DFT results

ErOI [#129] was studied in DFT-HSE06 (remark: 4f levels left out), where its theoretical least direct gap equals 4.62 eV.
Within DFT-r2SCAN, Ti₂NbVW₂Zn [#107] is found to have a bulk modulus of 175 GPa.
Within Boltzmann equation in PET-MAD, on a structure that the potential relaxed and DFT didn't, CuZnF₄ [#12] (temperature: 300) is found to have a mean lattice thermal conductivity at 300 K by the Boltzmann equation in a learned potential of 5.65 W/(m K), a lattice thermal conductivity in its best direction at 300 K by the Boltzmann equation in a learned potential of 7.19 W/(m K), a lattice thermal conductivity in its worst direction at 300 K by the Boltzmann equation in a learned potential of 3.76 W/(m K), a ratio of the best direction's lattice thermal conductivity to the worst's at 300 K by the Boltzmann equation in a learned potential of 1.91, a mean lattice thermal conductivity with one isotope of each element at 300 K by the Boltzmann equation in a learned potential of 5.68 W/(m K) and a mean width of the phonons, as a share of their frequency, at 300 K by the Boltzmann equation in a learned potential of 3.68 %.
Zn2AuInSn2Te8 [P-4] was studied in r2SCAN+rVV10, where its density equals 6.15 g/cm³, its energy above competing phases equals 42 meV/atom and its cohesive energy equals 2.92 eV/atom.
Within HSE06+D3, diphosphorus trisulfide [#13] (temperature: 300) is found to have a lattice thermal conductivity along c at 300 K by the Boltzmann equation in HSE06 of 0.84 W/(m K).
Within DFT-PBEsol, ThFeCoSi2 [I-4m2] is found to have a shear modulus of 106 GPa and a Young's modulus of 264 GPa.
Cs₂HgSiTe₄ [#70] was studied in r2SCAN+rVV10, where its theoretical least direct gap equals 1.48 eV.
CaLu₃CO₃ [#160] was studied in r2SCAN, from the optical spectrum, where its plasma energy of the free electrons equals 3.68 eV.